Computed values

crystal & symmetry & theory & result \\
\hline
Ca6In5Al & Cmmm & r2SCAN meta-GGA & electric field gradient Vzz at Al -0.07 ×10²¹ V/m²; ηQ(Al) 0.51; magnitude of e²qQ/h at the Al site 0.260 MHz; max. NQR freq. (Al) 0.075 MHz \\
Cl2Cs2F4Ir & I4/mmm & r2SCAN+rVV10 & onset of opposite-spin states below the top of the valence band 0.21 eV; energy of the other spin channel's band edge above the conduction band minimum 1.77 eV \\